Calculated properties

formula & symmetry & system & theory & result \\
\hline
V2Sn & I4/mmm & +3% biaxial strain in the (001) plane & PET-MAD-S 1.6 (machine-learned potential) & strain energy E_s 19.62 meV/atom; avg. in-plane stress (+ = tension) 6.220 GPa \\
CaNi2As2 & P4/nmm & -4.5% biaxial strain in the (001) plane & DFT-r2SCAN & strain energy E_s 33.46 meV/atom; avg. in-plane stress (+ = tension) -7.317 GPa \\
cesium lead tribromide & Cmcm & +2% uniaxial strain along [100], other dimensions held & DFT-PBEsol & strain energy E_s 1.265 meV/atom; σ (uniaxial, tension positive) 0.558 GPa \\
kesterite CZTSe & - & -2% uniaxial strain along [100] & vdW-DF2 & strain energy E_s 1.092 meV/atom; σ (uniaxial, tension positive) -0.639 GPa \\
GaIn5As3Sb3 & Pmm2 & +2.4% uniaxial strain along [100] & PET-OMat-S (machine-learned potential) & strain energy E_s 3.274 meV/atom; σ (uniaxial, tension positive) 1.369 GPa \\
CeRu2CP & Cmcm & +1.5% biaxial strain in the (001) plane & PET-OMat-S (machine-learned potential) & strain energy E_s 6.535 meV/atom; avg. in-plane stress (+ = tension) 4.540 GPa \\
ordered GaSe0.625S0.375 & P3m1 & +2% biaxial strain in the (0001) plane & rev-vdW-DF2 & strain energy E_s 6.032 meV/atom; avg. in-plane stress (+ = tension) 2.121 GPa \\
FeCo6Pt7 & C2/m & +1% biaxial strain in the (001) plane & PET-OMat-S (machine-learned potential) & strain energy E_s 2.405 meV/atom; avg. in-plane stress (+ = tension) 2.842 GPa \\
cubic perovskite rubidium calcium hydride & - & +1.6% biaxial strain in the (001) plane & PBEsol+D3(BJ) & strain energy E_s 1.840 meV/atom; avg. in-plane stress (+ = tension) 1.029 GPa \\
SrLaAgSe3 & C2/m & +0.75% biaxial strain in the (010) plane & PET-OMAD-S (machine-learned potential) & strain energy E_s 0.564 meV/atom; avg. in-plane stress (+ = tension) 0.432 GPa \\
Ru5Rh & C2/m & -1.2% biaxial strain in the (001) plane & SevenNet-0 (machine-learned potential) & strain energy E_s 2.422 meV/atom; avg. in-plane stress (+ = tension) -2.292 GPa \\
Al6BAs7 & R3m & +1.5% biaxial strain in the (0001) plane & DFT-PBEsol & strain energy E_s 4.673 meV/atom; avg. in-plane stress (+ = tension) 2.265 GPa \\